First-principles data

Task: estimate the r2SCAN result for an In atom (bonded to 6 O; 3.91 Å from the defect) at an O vacancy (charge +2; the missing O was bonded to 1 In, 1 Ga and 1 Zn; nearest metals Zn at 2.3 Å, Zn at 2.8 Å, Ga at 3.0 Å, Ga at 3.0 Å and In at 3.2 Å) in InGaZnO$_4$ quenched into the amorphous state at 3 K ps⁻¹ (remark: such values missed their lab check, which had only other elements; a learned potential made the glass).
Answer: C_Q (e²qQ/h) of ¹¹⁵In 202 MHz and quadrupolar asymmetry parameter η$_Q$ 0.77